Calculated properties

Q: What does r2SCAN+rVV10 give for C24H18Cl2N4O2 (P-1)?
A: The formation energy is -0.17 eV per atom.

Q: What does r2SCAN+rVV10 give for UGeTe₄ (No. 36)?
A: The formation energy is -0.53 eV per atom.